Relaxed structures from a DFT study of these cases, among others:
- the reaction NH2(surface) + HBr(g) → Br(surface) + NH3(g) on GaN(0001), with NH2 on three in four of the top Ga atoms and NH3 on the rest, after replacing 1.0 NH2 per nm² by Br
- the reaction NH2(surface) + 1/2 Br2(g) → Br(surface) + 1/2 N2(g) + H2(g) on GaN(0001), with NH2 on three in four of the top Ga atoms and NH3 on the rest, after replacing 1.0 NH2 per nm² by Br
- the reaction NH2(surface) + HBr(g) → Br(surface) + NH3(g) on GaN(0001), with NH2 on three in four of the top Ga atoms and NH3 on the rest, after replacing 2.9 NH2 per nm² by Br
- the reaction NH2(surface) + 1/2 Br2(g) → Br(surface) + 1/2 N2(g) + H2(g) on GaN(0001), with NH2 on three in four of the top Ga atoms and NH3 on the rest, after replacing 2.9 NH2 per nm² by Br
- the removal of one surface atom as GaBr3(g) on GaN(0001), with NH2 on three in four of the top Ga atoms and NH3 on the rest, after replacing 2.9 NH2 per nm² by Br
- the reaction NH2(surface) + HBr(g) → Br(surface) + NH3(g) on GaN(0001), with NH2 on three in four of the top Ga atoms and NH3 on the rest, after replacing 5.7 NH2 per nm² by Br
- the reaction NH2(surface) + 1/2 Br2(g) → Br(surface) + 1/2 N2(g) + H2(g) on GaN(0001), with NH2 on three in four of the top Ga atoms and NH3 on the rest, after replacing 5.7 NH2 per nm² by Br
- the removal of one surface atom as GaBr3(g) on GaN(0001), with NH2 on three in four of the top Ga atoms and NH3 on the rest, after replacing 5.7 NH2 per nm² by Br

They can include metastable forms and reference structures, such as a clean host or a free molecule. Learned potentials proposed many of the starting structures, and made any amorphous part.

The surface at one coverage (Br9Ga48H18N51), relaxed in r2SCAN+rVV10 with the first 57 atoms held:
126
Lattice="11.0056 0 0 -5.5028 9.5311 0 0 0 31" pbc="T T F"
H 1.828 0.011 2
H -0.904 1.588 2
H 1.828 3.165 2
H 7.331 3.188 2
H 4.598 4.766 2
H 7.33 6.342 2
H 1.828 6.365 2
H -0.904 7.942 2
H 1.828 9.52 2
N 7.339 0.003 3.02
N 4.586 1.588 2.954
N 10.085 1.588 3.02
N 1.836 3.18 3.02
N 7.339 3.174 3.02
N -0.917 4.766 2.954
N 4.582 4.766 3.02
N -3.667 6.357 3.02
N 1.836 6.351 3.02
N -0.921 7.943 3.02
N 4.586 7.943 2.954
N -3.667 9.528 3.02
Ga 3.708 0.068 3.603
Ga 0.917 1.588 3.64
Ga 6.342 1.589 3.604
Ga 3.708 3.109 3.603
Ga -1.795 3.245 3.604
Ga 0.839 4.766 3.603
Ga 6.42 4.766 3.64
Ga -1.795 6.286 3.603
Ga 3.708 6.422 3.603
Ga 0.917 7.943 3.64
Ga 6.342 7.943 3.603
Ga 3.708 9.463 3.604
N 3.668 0 5.56
N 9.171 0 5.56
N 0.917 1.589 5.56
N 6.42 1.589 5.56
N -1.834 3.177 5.56
N 3.668 3.177 5.56
N 0.917 4.766 5.56
N 6.42 4.766 5.56
N -1.834 6.354 5.56
N 3.668 6.354 5.56
N -4.586 7.943 5.56
N 0.917 7.943 5.56
Ga 1.834 0 6.198
Ga 7.337 0 6.198
Ga -0.917 1.589 6.198
Ga 4.586 1.589 6.198
Ga 1.834 3.177 6.198
Ga 7.337 3.177 6.198
Ga -0.917 4.766 6.198
Ga 4.586 4.766 6.198
Ga -3.669 6.354 6.198
Ga 1.834 6.354 6.198
Ga -0.917 7.943 6.198
Ga 4.586 7.943 6.198
N 7.337 0.001 8.132
N -0.897 1.609 8.13
N 1.844 3.174 8.136
N -0.93 4.773 8.137
N 4.603 4.755 8.132
N 1.83 6.354 8.116
N -0.933 7.949 8.134
N 4.591 7.944 8.137
N 4.589 1.576 8.159
N 7.34 3.169 8.159
N 7.321 6.358 8.164
N -3.678 9.524 8.159
Ga 9.188 0.023 8.731
Ga 3.661 6.342 8.717
Ga 0.908 7.931 8.721
Ga 0.929 1.596 8.813
Ga 6.421 1.58 8.807
Ga -1.821 3.182 8.811
Ga 3.674 3.175 8.79
Ga 0.914 4.769 8.818
Ga 6.426 4.755 8.814
Ga -1.84 6.356 8.791
Ga 6.407 7.946 8.831
Ga -1.849 9.53 8.816
N 9.201 0.045 10.65
N 3.736 6.315 10.64
N 0.844 8.001 10.643
N 3.692 3.17 10.735
N 0.915 4.789 10.694
N -1.855 6.366 10.74
N 6.432 1.539 10.788
N 0.943 1.59 10.758
N -1.816 3.167 10.77
N 6.441 4.729 10.774
N 6.354 7.938 10.836
N -1.876 9.525 10.782
H 2.783 6.16 10.985
H 1.211 7.11 10.991
Ga 1.829 3.272 11.324
Ga -0.85 4.793 11.328
Ga 4.473 7.943 11.324
Ga 1.884 9.475 11.311
Ga -0.872 1.584 11.401
Ga 4.573 1.58 11.417
Ga 7.367 3.142 11.411
Ga 4.607 4.732 11.416
Ga 7.327 6.334 11.42
Ga -0.954 7.946 11.388
Ga 1.795 0.016 11.472
N -0.909 4.825 13.298
Br 2.851 8.326 13.262
N 1.831 0.022 13.437
N 10.165 1.397 13.381
Br 4.39 5.255 13.637
H -0.96 5.792 13.632
H 2.613 0.644 13.686
H 9.214 1.177 13.671
Br 4.611 1.643 13.736
H -0.703 2.349 13.716
Br 1.75 3.28 13.657
H -1.716 4.324 13.68
H -0.041 4.425 13.672
Br -3.552 6.403 13.741
Br -0.444 7.921 13.683
H -3.355 8.617 13.712
Br 7.494 2.973 13.761
Ga 0.373 0.471 14.669
Br 5.087 8.125 15.756
Br 0.73 1.894 16.466

The surface at one coverage (Br9Ga48H18N51), relaxed in r2SCAN+rVV10 with the first 57 atoms held:
126
Lattice="11.0056 0 0 -5.5028 9.5311 0 0 0 31" pbc="T T F"
H 1.828 0.011 2
H -0.904 1.588 2
H 1.828 3.165 2
H 7.331 3.188 2
H 4.598 4.766 2
H 7.33 6.342 2
H 1.828 6.365 2
H -0.904 7.942 2
H 1.828 9.52 2
N 7.339 0.003 3.02
N 4.586 1.588 2.954
N 10.085 1.588 3.02
N 1.836 3.18 3.02
N 7.339 3.174 3.02
N -0.917 4.766 2.954
N 4.582 4.766 3.02
N -3.667 6.357 3.02
N 1.836 6.351 3.02
N -0.921 7.943 3.02
N 4.586 7.943 2.954
N -3.667 9.528 3.02
Ga 3.708 0.068 3.603
Ga 0.917 1.588 3.64
Ga 6.342 1.589 3.604
Ga 3.708 3.109 3.603
Ga -1.795 3.245 3.604
Ga 0.839 4.766 3.603
Ga 6.42 4.766 3.64
Ga -1.795 6.286 3.603
Ga 3.708 6.422 3.603
Ga 0.917 7.943 3.64
Ga 6.342 7.943 3.603
Ga 3.708 9.463 3.604
N 3.668 0 5.56
N 9.171 0 5.56
N 0.917 1.589 5.56
N 6.42 1.589 5.56
N -1.834 3.177 5.56
N 3.668 3.177 5.56
N 0.917 4.766 5.56
N 6.42 4.766 5.56
N -1.834 6.354 5.56
N 3.668 6.354 5.56
N -4.586 7.943 5.56
N 0.917 7.943 5.56
Ga 1.834 0 6.198
Ga 7.337 0 6.198
Ga -0.917 1.589 6.198
Ga 4.586 1.589 6.198
Ga 1.834 3.177 6.198
Ga 7.337 3.177 6.198
Ga -0.917 4.766 6.198
Ga 4.586 4.766 6.198
Ga -3.669 6.354 6.198
Ga 1.834 6.354 6.198
Ga -0.917 7.943 6.198
Ga 4.586 7.943 6.198
N 4.596 1.559 8.137
N 1.833 3.171 8.135
N -0.936 4.758 8.137
N 4.596 4.762 8.126
N 1.826 6.362 8.113
N -0.925 7.935 8.139
N 4.599 7.961 8.135
N 1.848 9.53 8.135
N 1.827 0.021 8.16
N -0.902 1.597 8.163
N 7.328 3.183 8.161
N 7.326 6.35 8.155
Ga 3.684 3.155 8.727
Ga 0.911 4.778 8.714
Ga 3.661 6.364 8.696
Ga 9.173 0.011 8.805
Ga 0.921 1.605 8.842
Ga 6.428 1.571 8.806
Ga 9.163 3.17 8.813
Ga 6.411 4.767 8.822
Ga -1.839 6.352 8.79
Ga 0.919 7.945 8.83
Ga -4.576 7.954 8.8
Ga -1.84 9.515 8.812
N 3.706 3.136 10.642
N 0.854 4.721 10.638
N 3.745 6.378 10.605
N -1.854 6.341 10.745
N 0.917 7.933 10.706
N 9.189 0.023 10.761
N 6.432 1.57 10.756
N 0.938 1.666 10.847
N 9.145 3.165 10.774
N 6.371 4.781 10.809
N -4.564 7.972 10.753
N -1.867 9.505 10.774
H 1.199 5.625 10.978
H 2.797 6.51 10.968
Ga 4.597 1.554 11.35
Ga 1.917 3.279 11.336
Ga 4.505 4.761 11.327
Ga -0.85 7.913 11.327
Ga 4.601 7.957 11.338
Ga 7.304 3.16 11.431
Ga -0.955 4.755 11.371
Ga -3.677 6.37 11.417
Ga 1.819 9.441 11.386
Ga 1.818 0.031 11.462
Ga -0.92 1.6 11.471
Br 2.962 4.585 13.228
N -0.81 7.865 13.308
N 10.048 1.507 13.429
N -3.844 9.522 13.423
Br -0.404 4.717 13.639
H 0.055 7.428 13.615
Br 4.484 7.527 13.584
H 9.249 0.899 13.658
Br 4.346 1.606 13.69
Br 7.273 3.166 13.74
H -1.596 7.328 13.692
H -3.942 8.533 13.68
H -0.815 8.81 13.699
Br 1.783 9.31 13.744
H 2.584 0.277 13.758
H -1.261 2.429 13.75
Br -3.512 6.351 13.779
Ga 0.446 0.93 14.668
Br 1.545 2.657 15.738
Br 5.167 9.194 16.429
